Crystal	Case	Functional	Remark	Reaction energy ΔE for taking up the ligand [eV]
fluorinated α-Al2O3(0001), θ(F) = 15.3 nm⁻²	reaction AlH* + F* + SiH4(g) → AlH2* + SiH3F(g) at a top Al atom (originally bonded to 3 O and 3 F), 1.37 nm² supercell	RPBE//r2SCAN+rVV10	not checked against measurements	0.73
(01-12) surface of α-AlF3 at its pentacoordinate site	reaction Al(CH3)2* + F* + CH4(g) → Al(CH3)3* + HF(g) at a top Al atom (originally bonded to 5 F), 1.92 nm² supercell	RPBE//r2SCAN+rVV10	not checked against measurements; a state may be metastable; includes a rearrangement of the surface	2.57
GaF3(01-12) surface at its five-coordinated site	reaction GaI* + F* + SiI4(g) → GaI2* + SiFI3(g) at a top Ga atom (originally bonded to 5 F), 2.01 nm² supercell	ωB97M-V//r2SCAN+rVV10	not checked against measurements; a state may be metastable	-0.45
β-Ga2O3(010) slab with a fluorinated surface holding 11.6 F per nm²	reaction GaI2* + F* + SiI4(g) → GaI3* + SiFI3(g) at a top Ga atom (originally bonded to 3 F and 2 O), 1.37 nm² supercell	rev-vdW-DF2//r2SCAN+rVV10	not checked against measurements; a state may be metastable; the surface is metastable, as it has a lower form	-0.89
β-ZrF4(100)	reaction Zr(NH2)2* + F* + NH3(g) → Zr(NH2)3* + HF(g) at a top Zr atom (originally bonded to 6 F), 1.54 nm² cell	RPBE//r2SCAN+rVV10	not checked against measurements; a state may be metastable	1.15
(100) HfF4 surface	reaction Hf(acac)2* + F* + Hacac(g) → Hf(acac)3* + HF(g) at a top Hf atom (originally bonded to 6 F), 1.52 nm² supercell	rev-vdW-DF2//r2SCAN+rVV10	not checked against measurements; a state may be metastable	0.71
uncovered amorphous HfO2 surface	reaction Hf* + H(Me2amd)(g) → Hf(Me2amd)* + H* (on O) (Me2amd = N,N'-dimethylacetamidinate) at a top Hf atom (originally bonded to 5 O), 1.19 nm² supercell	rev-vdW-DF2//r2SCAN+rVV10	not checked against measurements; one patch of a glass that a learned potential made	-2.28
bare (-111) surface of monoclinic HfO2	reaction Hf(CF3COO)* + CF3COOH(g) → Hf(CF3COO)2* + H* (on O) at a top Hf atom (originally bonded to 6 O), 1.31 nm² supercell	ωB97M-V//r2SCAN+rVV10	not checked against measurements; a state may be metastable	-2.12
a-HfF4	reaction Hf(hfac)* + F* + Hhfac(g) → Hf(hfac)2* + HF(g) at a top Hf atom (originally bonded to 6 F), 1.39 nm² supercell	HSE06-D3(BJ)//r2SCAN+rVV10	not checked against measurements; a state may be metastable; one site of one small amorphous model	0.04
(110) ZnF2 surface	reaction ZnCl* + F* + SiCl4(g) → ZnCl2* + SiFCl3(g) at a top Zn atom (originally bonded to 5 F), 1.65 nm² supercell	r2SCAN+rVV10	not checked against measurements; a state may be metastable	-0.85
Rh(111) + adatom	reaction RhCl2* + CO(g) → RhCl2(CO)* at the added Rh atom (originally bonded to 3 Rh), 1.55 nm² supercell	r2SCAN+rVV10	not checked against measurements; a state may be metastable; its electronic state is in doubt; r2SCAN+rVV10's magnetism here may be an artefact	-2.03
(001) SnF4 surface	reaction Sn(acac)3* + F* + Sn(acac)2(g) → Sn(acac)4* + SnF(acac)(g) at a top Sn atom (originally bonded to 6 F), 1.65 nm² supercell	RPBE//r2SCAN+rVV10	not checked against measurements; a state is an ion pair, not a neutral adsorbed molecule; a state may be metastable; crowded by its periodic images	0.16
(10-14) NiCl2 surface	reaction Ni* + Cl* + CF3COOH(g) → Ni(CF3COO)* + HCl(g) at a top Ni atom (originally bonded to 5 Cl), 1.44 nm² supercell	ωB97M-V//r2SCAN+rVV10	not checked against measurements	0.26
clean bixbyite In2O3(111)	reaction InCl3* + NH3(g) → InCl3(NH3)* at a top In atom (originally bonded to 5 O), 1.78 nm² supercell	rev-vdW-DF2//r2SCAN+rVV10	not checked against measurements; a state may be metastable; the last uptake includes an O atom's return to its site	-1.16
α-cristobalite SiO2(101) at a surface fluorine density of 4.9 nm⁻²	reaction Si* + F* + C2H6(g) → Si(C2H5)* + HF(g) at a top Si atom (originally bonded to 3 O and 1 F), 1.63 nm² supercell	RPBE//r2SCAN+rVV10	not checked against measurements	1.43
BaF2(111)	reaction Ba(acac)* + F* + Sn(acac)2(g) → Ba(acac)2* + SnF(acac)(g) at a top Ba atom (originally bonded to 7 F), 1.48 nm² cell	r2SCAN+rVV10	not checked against measurements	-0.09
MgCl2(10-14)	reaction Mg* + Cl* + iPrOH(g) → Mg(OiPr)* + HCl(g) at a top Mg atom (originally bonded to 5 Cl), 1.56 nm² cell	rev-vdW-DF2//r2SCAN+rVV10	not checked against measurements	0.32
bare monoclinic ZrO2(-111)	reaction Zr* + H(Me2amd)(g) → Zr(Me2amd)* + H* (on O) (Me2amd = N,N'-dimethylacetamidinate) at a top Zr atom (originally bonded to 6 O), 1.33 nm² cell	HSE06-D3(BJ)//r2SCAN+rVV10	not checked against measurements	-2.11
(01-12) InF3 surface	reaction In* + pyridine(g) → In(py)* (py = pyridine) at a top In atom (originally bonded to 6 F), 1.17 nm² supercell	ωB97M-V//r2SCAN+rVV10	not checked against measurements	-1.20
(100) LiF surface	reaction Li* + F* + H2(g) → LiH* + HF(g) at a top Li atom (originally bonded to 5 F), 1.18 nm² supercell	r2SCAN+rVV10	not checked against measurements	2.66
fluorinated anatase TiO2 (101) slab with 10.3 F atoms per square nanometre	reaction Ti* + F* + Sn(acac)2(g) → Ti(acac)* + SnF(acac)(g) at a top Ti atom (originally bonded to 4 O and 2 F), 1.16 nm² supercell	RPBE//r2SCAN+rVV10	not checked against measurements	0.26